First-principles data

[r²SCAN] SrPd2P4 in I4/mmm, (100) surface, 3.4 Å film: surface energy = 0.79 J/m2
[PBEsol] Ga-Sn-Bi compound Ga2Sn2Bi in I4/mmm, (101) surface, 11.2 Å thick: surface energy = 0.51 J/m2
[HSE06] CuSbS2 in C2/c, (001) surface, 8.0 Å thick (remark: doubtful: it includes the strain energy of another functional's geometry): surface energy = 0.00 J/m2
[HSE06] calcium antimonide (CaSb) in P6_3/mmc, (10-10) surface, 4.1 Å thick (remark: doubtful: it includes the strain energy of another functional's geometry): surface energy = 0.56 J/m2
[HSE06] Ti-Fe-Ni compound Ti4FeNi in Cmmm, (100) surface, 8.4 Å thick (remark: doubtful: it includes the strain energy of another functional's geometry): surface energy = 2.11 J/m2
[HSE06] Sr4Sb2N in I4/mmm, (100) surface, 12.6 Å thick (remark: doubtful: it includes the strain energy of another functional's geometry): surface energy = 0.62 J/m2
[PBEsol] Pd4NiAl5 in P4/mmm, (110) surface, 6.3 Å film: surface energy = 1.47 J/m2
[r2SCAN+D4] SrCO3 in Ama2, (110) surface, 10.7 Å film: surface energy = 0.40 J/m2
[optPBE-vdW] Nb-W compound Nb5W2 in I4/mmm, (100) surface, 6.4 Å thick (remark: doubtful: it includes the strain energy of another functional's geometry): surface energy = 3.02 J/m2
[r²SCAN] Ta-Ir compound TaIr8 in I4/mmm, (100) surface, 8.2 Å thick: surface energy = 3.15 J/m2
[PBEsol] palladium thallium chloride (PdTl2Cl6) in Fm-3m, (111) surface, 11.2 Å thick: surface energy = 0.07 J/m2
[MS1] NaAlSe2 in C2/c, (010) surface, 4.4 Å film (remark: doubtful: it includes the strain energy of another functional's geometry): surface energy = 0.12 J/m2
[r²SCAN] Si2CGe in Cm, (010) surface, 5.0 Å film: surface energy = 1.27 J/m2
[r²SCAN] CaZnSbH in R-3m, (11-20) surface, 10.8 Å thick: surface energy = 0.54 J/m2
[LDA] yttrium scandium sulfide (YSc2S3) in P-3m1, (10-10) surface, 12.9 Å thick (remark: doubtful: it includes the strain energy of another functional's geometry): surface energy = 1.53 J/m2
[r²SCAN] Au-Al compound Au2Al in Fm-3m, (110) surface, 12.7 Å thick: surface energy = 0.95 J/m2